{"formula": "bare Ru(0001)", "case": "C atom (bonded to 2 H, O and C) of intact adsorbed EtOH, coverage 0.99 per nm²", "xc": "r²SCAN ΔSCF on r²SCAN+rVV10 geometries", "BE(C 1s) relative to the Fermi edge with single-line experimental calibration [eV]": 286.34}
{"formula": "hydrogenated amorphous silicon carbonitride (SiCN:H) with 39% H (modelled as Si36N22C28H54)", "case": "reaction Si-CH3 + H2 → Si-H + CH4 of one molecule with one Si-CH3 bond, at one 1.87 Å bond picked for a low transition state, with the attacked Si bonded to 2 N and 2 C, and the leaving C to 3 H and 1 Si at angles of 109°, 110° and 114° to the bond", "xc": "r²SCAN+rVV10", "remark": "this method missed its lab check on reaction energies; the glass is a bond-switching model", "ΔG_r (byproduct removed to the gas phase, T = 25 °C, p_i = 1 bar for every gas) [eV]": -0.23, "ΔG_r (byproduct removed to the gas phase, T = 400 °C, p_i = 1 bar for every gas) [eV]": -0.29, "ΔG_r (byproduct removed to the gas phase, T = 900 °C, p_i = 1 bar for every gas) [eV]": -0.30}
{"formula": "Si-N bond breaking by HF(aq) plus H₃O⁺(aq) in SiCN modeled as a Si(CH₃)(NH₂)₂-NHSiH₃ cluster", "case": "3 additional explicit water molecules, 1 M preassociated etchant, associative pathway", "xc": "LC-ωPBE-D3(BJ)/SMD//B3LYP-D4", "remark": "this method missed its lab check; probably overstates the barrier, as another protonated group would leave first; another path, with a much lower barrier, may be taken instead; ωB97M-V's Si-N barriers are far below those from measured etch rates", "overall free-energy barrier ΔG‡ (25 °C, largest climb from the reactants or any earlier minimum) [kJ mol⁻¹]": 49.0, "log10 k (Eyring, per bond, k in s⁻¹, 25 °C, 1 M preassociated etchant)": 4.2}
{"formula": "(101) surface of α-cristobalite SiO₂ with a single-silanol density of 4.9 nm⁻²", "case": "Cl atom (in Cl3HMo; bonded to Mo; accepting 2 H bonds from O; one of 3 alike) of the adsorbed product of the step O-MoCl4* + AlHMe2 → O-MoHCl3* + AlMe2Cl (earlier: MoCl5 binds at O-H and loses Cl as HCl), adsorbed at an areal density of 0.61/nm²", "xc": "HSE06 ΔSCF on r²SCAN+rVV10 geometries", "remark": "its lab check passed, but had no case like this; the product may have lower forms", "Cl 2p3/2 BE (vs. E_vac of the adsorbate-free surface, one-point calibration to experiment) [eV]": 205.24}
{"formula": "transition structure for forming RhCl₂ and SiCl₄ from RhCl₃ and SiCl₃ by gas-phase abstraction", "case": "doublet PES", "xc": "ωB97X-D3(BJ)", "excess of spin-up over spin-down electrons on the first reactant's atoms": 0.20}
{"formula": "MeOH adsorbed on hydroxylated monoclinic ZrO2(-111), with 4.5 bridging OH per nm²", "case": "molecular adsorption, coverage 0.75 nm⁻²", "xc": "r²SCAN+rVV10", "remark": "a bond of the surface opens", "Bader charge on the adsorbate (net, positive for electron loss) [e]": -0.01, "adsorption-induced vacuum level shift [eV]": -0.17}
{"formula": "isolated neutral Se–Nb atom pair", "case": "lowest state found, positive when the dipole vector (− to +) points toward Nb", "xc": "scalar-relativistic r²SCAN", "electric dipole moment at an internuclear distance of 0.3 Å [D]": -3.43, "electric dipole moment at an internuclear distance of 0.35 Å [D]": 0.97, "electric dipole moment at an internuclear distance of 0.4 Å [D]": 0.82, "electric dipole moment at an internuclear distance of 0.45 Å [D]": -0.98, "electric dipole moment at an internuclear distance of 0.5 Å [D]": -0.79, "electric dipole moment at an internuclear distance of 0.6 Å [D]": -1.14}
{"formula": "sapphire (Al₂O₃)", "case": "pair made of an oxygen monovacancy and an interstitial hydrogen atom, charge 0, spin 1/2, about C1 symmetry, nucleus: Al with 5 O at 1.87 to 2.02 Å, with the most spin", "xc": "DD-PBE0 on HSE06 geometries", "remark": "this charge is never the stable one", "aluminum-27 nuclear quadrupole coupling eQV_zz/h [MHz]": -5.62, "Voronoi spin population of the atom [electrons]": 0.274}
{"formula": "transition state of the gas-phase reaction HF + Si(OH)3(Si(OH)3) → SiH(OH)3 + SiF(OH)3", "case": "singlet path; second reactant: a molecular model of an oxygen vacancy, which is an Si-Si bond; surface modeled: silica", "xc": "ωB97X-D3(BJ)", "forming Si–F bond length [Å]": 2.17, "BO_Mayer(Si–F) of the forming bond": 0.35}
{"formula": "the gas-phase ligand exchange RuCl4 + SiH3N(CH3)2 → Ru(N(CH3)2)Cl3 + SiH3Cl", "xc": "ωB97X-D3(BJ)", "new Ru–N bond length in the first product [Å]": 1.77, "Mayer bond order of the new Ru-N bond in the first product": 1.29, "partial atomic charge (Hirshfeld) on Ru in product 1 [e]": 0.50, "length of the newly formed Si–Cl bond in the second product [Å]": 2.05, "BO_Mayer(Si–Cl) of the new bond in product 2": 1.13, "net charge on Si in the second product from Hirshfeld population analysis [e]": 0.34}
{"formula": "diamond cubic Si", "sg": "Fd3̄m", "case": "interstitial iron atom", "xc": "r²SCAN with HSE06 band edges", "remark": "a lower state may be missing", "ZPL energy for electron capture by the +1 charge state [eV]": 0.73, "reorganisation energy λ for electron capture by a centre of charge +1 [eV]": 0.09, "mean phonon energy E_ph for capture of an electron by the +1 charge state [meV]": 37, "lower bound on the HR factor for electron capture at charge +1": 2.6, "classical CC-diagram barrier to nonradiative electron trapping by a defect of charge +1 [eV]": 1.07, "300 K emission peak width (FWHM) for capture of a CBM electron by the +1 charge state [eV]": 0.18}
{"formula": "bilayer of GaSe-type Ga2SSe (Se-Ga-Ga-S from the bottom) on H-MoTe2 sliding from AbA BaaB to AbA CbbC stacking", "case": "site order bottom to top, uppercase = anion, coherently strained layers", "xc": "rev-vdW-DF2", "remark": "not checked against measurements; sensitive to the choice of valence shells", "interlayer binding energy (in AbA BaaB stacking) [meV/Å²]": 19.32, "sliding barrier (out of AbA BaaB stacking) [meV per unit cell]": 23.32, "sliding barrier per area (out of AbA BaaB stacking) [meV/Å²]": 2.075, "sliding barrier (out of AbA CbbC stacking) [meV per unit cell]": 7.29, "peak interlayer shear stress (out of AbA BaaB stacking) [MPa]": 423}
{"formula": "the gas-phase dissociative electron attachment e⁻ + SiClBr → SiCl⁻ + Br", "xc": "ωB97M-V//ωB97X-D3(BJ)", "remark": "not checked against measurements", "thermochemical threshold at 0 K [eV]": 2.64}
{"formula": "pristine (110) facet of Mo", "case": "ordered monolayer of the phosphonic acid C12H24F3O3P (R-PO(OH)2 → RPO3H* + ½ H2, R = 12,12,12-trifluorododecyl), 4.09 molecules per square nanometre, with 2 in the computational cell", "xc": "rev-vdW-DF2", "remark": "this kind of calculation missed its lab check; such changes were mostly too negative", "work function difference (coated minus uncoated) [eV]": -0.50}
{"formula": "SiH₂OC(CH₃)(CHC(CH₃)(O))* → SiHOC(CH₃)(CHC(CH₃)(O))* + H* on Co/Si-terminated CoSi(100)", "xc": "RPBE//rev-vdW-DF2", "remark": "not checked against measurements", "ΔE of reaction with adsorbates at infinite separation [eV]": 0.53}
{"formula": "gas-phase protolysis Ir(acac)(CO)2 + HI → IrI(CO)2 + Hacac", "case": "Hacac: acetylacetone (enol), acac: acetylacetonate", "xc": "PW6B95-D3(BJ)//ωB97X-D3(BJ)", "remark": "the same calculation in ωB97M-V missed its lab check on activation energies; the saddle lies below the separated products", "ΔH‡ (298 K, singlet path, vs. separated reactants) [kJ mol⁻¹]": 55.3}
{"formula": "adsorbed Al(C₂H₅)₂I on Al-terminated θ-CuAl₂(001)", "xc": "detailed balance with unit sticking on optB88-vdW//rev-vdW-DF2", "remark": "the same calculation in rev-vdW-DF2 missed its lab check on binding energies", "log10 of the rate constant for desorption in s⁻¹ at 200 °C": 0.8, "log10 of the rate constant for desorption in s⁻¹ at 300 °C": 3.7, "log10 of the rate constant for desorption in s⁻¹ at 400 °C": 5.7}
{"formula": "third transition state in the aqueous cleavage of the Si-N bond of SiF3-NHSiH3 (a cluster model of silicon nitride) by water (helped by NH4⁺)", "case": "3 further explicit waters, etchant at 1 mol/L, associative path; at this point: H transfer", "xc": "B3LYP-D4/C-PCM", "Si-N bond distance (bond to the leaving group) [Å]": 1.796, "abs(ν_imag) [cm-1]": 984}
{"formula": "Ge on In's site beside a vacancy of Se in free-standing monolayer InSe", "xc": "rev-vdW-DF2", "remark": "such values missed their lab check", "acceptor ionization energy (0/-) [eV]": 1.17, "acceptor level (0/-) below E_c [eV]": 0.29, "ε(0/-1) vs. vacuum [eV]": -4.99}
{"formula": "6-layer stack of BN in Ab Bc Ab Bc Ab Bc stacking", "case": "stacking listed bottom to top, anions in uppercase", "xc": "r²SCAN+rVV10", "remark": "not checked against measurements", "absolute K-point VBM position (referenced to the vacuum above) [eV]": -5.976, "layer 1 contribution to the VBM (layers counted from the bottom) [%]": 97, "layer 2 contribution to the VBM (layers counted from the bottom) [%]": 0.00, "layer 3 contribution to the VBM (layers counted from the bottom) [%]": 2, "layer 4 contribution to the VBM (layers counted from the bottom) [%]": 0.00, "layer 5 contribution to the VBM (layers counted from the bottom) [%]": 0.00}
{"formula": "Si₀.₅Ge₀.₅(100)-p(2×2) (clean, buckled dimers)", "case": "one impact of a neutral 25 eV Ar atom, incident along the normal, on a line that passes 0.80 Å from Ge at the top and 1.81 Å from Ge 1.5 Å below the top, slab at 0 K, at the moment of the greatest force on the projectile", "xc": "RPBE on r²SCAN geometries", "remark": "not checked against measurements; one trajectory, not a mean", "potential energy referenced to the undisturbed surface and a distant projectile [eV]": 12.14}
{"formula": "HF attack on SiF₃-OB(OH)₃⁻, a cluster representing borosilicate glass, with Si–O bond breaking in aqueous medium", "case": "explicit solvation by 3 further H2O, 1 mol dm⁻³ etchant, by an associative mechanism", "xc": "LC-ωPBE-D3(BJ)/SMD//B3LYP-D4", "remark": "this method missed its lab check", "overall free-energy barrier ΔG‡ (25 °C, largest climb from the reactants or any earlier minimum) [kJ mol⁻¹]": 27.0, "log10 of the pseudo-first-order Eyring rate constant per bond in s⁻¹ at 25 °C and 1 mol/L etchant": 8.1}
{"formula": "isolated neutral Ar–Sn atom pair", "case": "lowest potential curve found, separated-atom asymptote set to zero", "xc": "scalar-relativistic r²SCAN", "remark": "not checked against measurements", "interatomic potential at 0.6 Å [eV]": 959.6, "interatomic potential at 0.7 Å [eV]": 568.9, "interatomic potential at 0.8 Å [eV]": 348.6, "interatomic potential at 0.9 Å [eV]": 224.5, "interatomic potential at 1 Å [eV]": 150.5, "interatomic potential at 1.1 Å [eV]": 103.3}
{"formula": "gaseous nPrCHO", "case": "name: butanal", "xc": "binary-encounter-Bethe (BEB) theory on Hartree-Fock orbitals with an ωB97M-V threshold", "remark": "not checked against measurements", "total ionisation cross section σ_ion for 10 eV electrons [Å²]": 0.00859, "total ionisation cross section σ_ion for 12 eV electrons [Å²]": 0.205, "total ionisation cross section σ_ion for 15 eV electrons [Å²]": 0.860, "total ionisation cross section σ_ion for 20 eV electrons [Å²]": 3.02, "total ionisation cross section σ_ion for 30 eV electrons [Å²]": 6.72, "total ionisation cross section σ_ion for 50 eV electrons [Å²]": 10.1}